Simulation summary

Crystal  Symmetry  Case  Theory  Remark  Result
reaction Ru(Me-amd)2(CO)2* → Ru(Me-amd)2(CO)* + CO* on Ru(0001) precovered with 5.0 H per nm²  -  1.59 nm² cell, Me-amd: N,N'-dimethylacetamidinate  harmonic transition-state theory on RPBE//rev-vdW-DF2  the search may have missed a lower arrangement of the layer; may be too fast, as any rise to the separated fragments isn't counted  200 °C forward rate constant, log10(k/s⁻¹) 10.9; 300 °C forward rate constant, log10(k/s⁻¹) 11.4; 400 °C forward rate constant, log10(k/s⁻¹) 11.7; log10 γ (reaction probability per gas-phase collision with the surface, no blocking by the layer, 300 °C) -9.3
bond-cleaving attack of HF, accompanied by H3PO4, on the Si–N bond of the Si3N4 cluster model Si(NH2)(OH)2-NHSiH3 in water  -  with 3 extra waters treated explicitly, 1 mol L⁻¹ preassembled etchant, via an associative path other than the lowest path identified  ωB97M-V/C-PCM//B3LYP-D4  this method missed its lab check; rough, as a constrained structure stands in for a saddle; ωB97M-V's Si-N barriers are far below those from measured etch rates  ΔG‡(25 °C, largest rise from reactants or any earlier minimum) 33.7 kJ/mol
NiSi  Pnma  free-standing 0.67 nm thick (010) film, 4 atomic layers, with 3.5 Cl atoms/nm² adsorbed in an ordered layer on the top face, 300 K, current along [001]  PBEsol on rescaled r2SCAN geometries  not checked against measurements  Sharvin conductance per width GSh/W at a Fermi-level offset of -0.2 eV 3.33 G₀/nm; Sharvin conductance per width GSh/W at a Fermi-level offset of -0.1 eV 3.23 G₀/nm; Sharvin conductance per width GSh/W at a Fermi-level offset of +0.1 eV 2.89 G₀/nm; Sharvin conductance per width GSh/W at a Fermi-level offset of +0.2 eV 3.74 G₀/nm
glassy GaF3  -  reaction Ga* + 3 F* + PMe3(g) → Ga vacancy + GaF3(PMe3)(g) at a top Ga atom (originally bonded to 5 F), 1.39 nm^2 surface supercell  RPBE//r2SCAN+rVV10  not checked against measurements; one site of one small amorphous model  ΔE_overall per atom removed 0.30 eV
amorphous SiO2 with a surface OH concentration of 4.1 × 10¹⁴ cm⁻²  -  etch step (*O)3SiF + Cl2(g) → (*O)2SiClF + *OCl (Cl2 breaking the Si-O back bond), fourfold-coordinated Si, initially 1.59 Å from F and 1.60/1.63/1.63 Å from its O neighbors, 1.63 Å bond dissociates, 1.45 nm² simulation cell  r2SCAN+rVV10  one patch of a glass that a learned potential made; one site of one small amorphous model; the reference surface relaxed to a lower form; the surface is metastable, as it has a lower form  zero-point vibrational energy (ZPVE) correction to the pre-reaction adsorption energy 0.01 eV; ZPE(product) − ZPE(separated reactants) 0.01 eV
SiO2 on the polar faces of Al0.25Ga0.75N  -  O atom (bonded to 1 Si at 1.64 Å and 2 Ga at 1.95 to 2.10 Å; 2.1 Å from the defect's centre; 0.6 Å into the amorphous SiO2 from the interface at the metal face (0001) of Al0.25Ga0.75N) at a Ga dangling bond (backed by three N) (charge +1; 0.7 Å into the Al0.25Ga0.75N from the interface at the metal face (0001) of Al0.25Ga0.75N) in a stack  PBEsol ΔSCF on HSE06 geometries  atoms' shifts narrowly missed their lab check; one small model of the interface  EB(O 1s, with defect) − EB(O 1s, same atom without defect) 1.38 eV; initial-state contribution to the O 1s core-level shift relative to the same atom without the defect 1.77 eV; core-hole screening contribution to the O 1s shift with respect to the same atom in the absence of the defect -0.39 eV
gaseous Mo(PH3)  -  name: (phosphine)molybdenum  G0W0@ωB97X-D3(BJ)//ωB97X-D3(BJ)  not checked against measurements; a species has a lower, rearranged form  binding energy of the occupied level numbered 1 from the HOMO, degenerate sets counted once 5.6 eV; binding energy of the occupied level numbered 2 from the HOMO, degenerate sets counted once 7.5 eV; binding energy of the occupied level numbered 3 from the HOMO, degenerate sets counted once 7.9 eV; binding energy of the occupied level numbered 4 from the HOMO, degenerate sets counted once 11.6 eV; binding energy of the occupied level numbered 5 from the HOMO, degenerate sets counted once 12.3 eV; binding energy of the occupied level numbered 6 from the HOMO, degenerate sets counted once 14.6 eV
InAlP2 (P-4m2) with 3.12% O substitution for P (6.8×10²⁰ cm⁻³)  -  ordered alloy, periodic array of neutral dopants, at the undoped r2SCAN lattice, site symmetry mm2  r2SCAN meta-GGA  not checked against measurements  mean nearest-neighbour distance of oxygen 2.333 angstrom; minimum nearest-neighbour distance of O 1.796 angstrom; longest first-neighbour distance around the oxygen atom 2.870 angstrom; O off-center displacement 0.66 angstrom; total magnetic moment per dopant 1 μ_B; average first-nearest-neighbor (1NN) distance at the host site prior to substitution 2.463 angstrom
BAs  F-43m  in uniaxial strain normal to (111), lateral lattice held  r2SCAN meta-GGA  not checked against measurements  ideal strength under uniaxial strain (first maximum of the true stress) 27.8 GPa; critical engineering strain εc at peak tensile stress 15 %; ideal strength normalized by the longitudinal modulus 0.080
Ni2Al3  P-3m1, No. 164  Mn impurity, rich limits from the elemental reference phases or the onset of spontaneous vacancy formation, neglecting secondary compound phases  RPBE on r2SCAN geometries  the same calculation in r2SCAN missed its lab check; this route is in doubt  Ni-rich equilibrium activation enthalpy of diffusion via V_Ni, with its most stable site as the zero of energy 5.49 eV; activation energy for Al-vacancy-mediated diffusion at equilibrium under Ni-rich conditions, referenced to the most stable site 2.40 eV; activation energy for Ni-vacancy-mediated diffusion at equilibrium under Al-rich conditions, referenced to the most stable site 2.58 eV; Al-rich equilibrium activation enthalpy of diffusion via V_Al, with its most stable site as the zero of energy 4.45 eV
h-boron nitride  -  complex of a C atom occupying a N lattice site and a B-on-N antisite defect, at the measured lattice, charge 0, spin 1/2, about C1 symmetry, nucleus: B with 3 B at 1.59 to 1.76 Å and 1 C at 1.87 Å, part of the defect and with the most spin  r2SCAN on HSE06 geometries  in a test radical the isotropic part was over 25% off the all-electron value  ¹¹B isotropic HFCC 42.7 MHz; ¹¹B anisotropic hyperfine constant b (A∥ = a + 2b) 27.9 MHz
pristine GaN(10-10)  -  surface Ga atom (bonded to 3 N, and to F of the adsorbate; 0.1 Å above the adsorbate-free surface's top heavy atom; one of 2 alike) beside reacted SF6 (split into F3S (on N), F (on N) and 2 × F (on Ga)), surface coverage 1.01 nm⁻²  r2SCAN on r2SCAN+rVV10 geometries  other products may be lower  Ga Bader charge (ground state) 1.76 e; Bader atomic charge q(Ga) in the core-hole final state, hole charge counted 2.10 e; spread of the Ga 2p3/2 initial-state shifts across like atoms (highest minus lowest) 0.16 eV
F-43m GaP host with beryllium incorporated at 3.12% of the gallium lattice positions (7.7×10²⁰ cm⁻³)  -  r2SCAN cell size and shape kept as before doping, periodically spaced neutral dopants, local point group -43m  r2SCAN meta-GGA  not checked against measurements  mean nearest-neighbour distance of beryllium 2.215 angstrom; Be off-center displacement 0.00 angstrom; average first-nearest-neighbor (1NN) distance at the host site prior to substitution 2.361 angstrom
a-In-Zn-O (cation ratio In:Zn = 2:1)  -  48 In atoms, quenched sample no. 8, free of defects  r2SCAN with semicore states  such values missed their lab check, which had only other elements; a learned potential made the glass  mean absolute ¹¹⁵In quadrupolar coupling constant C_Q over all sites 214 MHz; site-averaged magnitude of the ¹¹⁵In NMR quadrupolar coupling C_Q (3 sites with 4 O in the first coordination shell) 294 MHz; site-averaged magnitude of the ¹¹⁵In NMR quadrupolar coupling C_Q (22 sites with 5 O in the first coordination shell) 231 MHz; site-averaged magnitude of the ¹¹⁵In NMR quadrupolar coupling C_Q (23 sites with 6 O in the first coordination shell) 187 MHz
aluminum vacancy (V_Al) in the vicinity of the Al2O3/Al0.25Ga0.75N(0001) interface  -  4.1 Å into the Al0.25Ga0.75N from interface 2, the N face, (000-1), of Al0.25Ga0.75N against Al2O3, at a site bonded to 4 N, Fermi level at the VBM of Al0.25Ga0.75N, against fcc Al  HISS  one site in one model; the defect moves or rebonds away from this site; not converged with the cell's size; a hybrid's energy for a metal is a doubtful reference; not checked against measurements  formation energy (q = +4) 5.40 eV
diffusion of the interstitial N along the coincidence interface of Al3Sc(111) with two sheets of graphene  -  near-coincidence match of 3:16 surface cells, in-plane rotation 30°, misfit accommodated by straining graphene 1.8% and 1.8%  RPBE+D4  the same calculation in r2SCAN missed its lab check; an idealized interface  diffusion barrier along [10-1] 0.91 eV; diffusion barrier along [-12-1] 0.91 eV; excess migration barrier over bulk for the easiest direction -0.15 eV; migration barrier in the easiest direction minus the bulk's, plus the segregation energy -0.75 eV